Calculated properties

Substitutional Bi on the Te site (BiTe) in Pb6S5Te (P2/m) (site fraction 1/4) was studied in SevenNet-0 (machine-learned potential), where its substitution energy equals 1.20 eV.

Within r2SCAN+rVV10, substitutional Cu on the Pt site (CuPt) (site 2 of 4) in Zr2NbPt9 (P4/mmm) (site fraction 1/18) is found to have a substitution energy of 1.57 eV.

Al substituting for Pt in PtSi2 (Fm-3m) (1 in 16) was studied in PET-OMat-S (machine-learned potential), where its substitution energy equals 2.56 eV.

Substitutional Ge on the Al site (GeAl) (next to 8 Ir) in Ir4PtAl5 (P4/mmm) (site fraction 1/20) was studied in r2SCAN+SOC (remark: doubtful: it includes the strain energy of another functional's geometry), where its substitution energy equals 2.47 eV.